Calculated properties

Q: What does rev-vdW-DF2 give for h-boron nitride (-2.4% uniaxial strain parallel to [1-100]) (remark: doubtful)?
A: The directionally averaged hole effective mass (harmonic mean) is 1.126 mₑ.

Task: estimate the DFT-r2SCAN result for Mg2AsBiO6 (space group R3).
Answer: directionally averaged hole effective mass (harmonic mean) 2.470 mₑ, GH 70.21 GPa, isotropic Young's modulus in the Voigt–Reuss–Hill (VRH) scheme 181.6 GPa, elastic constant C11 271.4 GPa and elastic constant C12 111.4 GPa

Task: estimate the DFT (LDA) result for SbGaS2Se (space group Cm) (remark: doubtful: it relaxed to a cell whose proportions differ from the given one's by over 8%).
Answer: directionally averaged hole effective mass (harmonic mean) 0.762 mₑ

Q: What does DFT-r2SCAN give for Mg2PbSe2Te (space group Cmc21)?
A: The directionally averaged hole effective mass (harmonic mean) is 1.253 mₑ.

Q: What does rev-vdW-DF2 give for As2SO2 (space group C2) (+1.5% equibiaxial strain in (001))?
A: The directionally averaged hole effective mass (harmonic mean) is 0.970 mₑ, the energy difference ΔE with respect to the unstrained lattice is 1.613 meV/atom and the ⟨σ∥⟩ (tension positive) is 1.026 GPa.

Task: estimate the mBEEF result for stillwellite-type lead borophosphate.
Answer: directionally averaged hole effective mass (harmonic mean) 2.163 mₑ

Task: estimate the r2SCAN+D4 result for C3Br5AuClN (space group P21/m) (remark: doubtful: the cell's symmetry or starting geometry may have kept it from a lower structure).
Answer: directionally averaged hole effective mass (harmonic mean) 2.353 mₑ

Q: What does SG4 give for C4I2F6Te (space group C2/c) (remark: doubtful)?
A: The directionally averaged hole effective mass (harmonic mean) is 6.541 mₑ.

Q: What does DFT-PBEsol give for PbIn2SnO6 (space group R-3) (under 3 GPa pressure) (remark: doubtful)?
A: The directionally averaged hole effective mass (harmonic mean) is 1.471 mₑ.

Task: estimate the DFT-r2SCAN result for MgBi2O6 (space group C2/m) (remark: doubtful).
Answer: directionally averaged hole effective mass (harmonic mean) 0.649 mₑ

Task: estimate the rev-vdW-DF2 result for tin monoxide (space group Pca21) (+1.5% uniaxial strain parallel to [100]).
Answer: directionally averaged hole effective mass (harmonic mean) 1.093 mₑ, median energy of optical transitions 4.224 eV, energy difference ΔE with respect to the unstrained lattice 0.356 meV/atom and uniaxial stress (tension positive) 0.612 GPa

Task: estimate the DFT-PBEsol result for BAl2P2As (space group P3m1).
Answer: directionally averaged hole effective mass (harmonic mean) 0.318 mₑ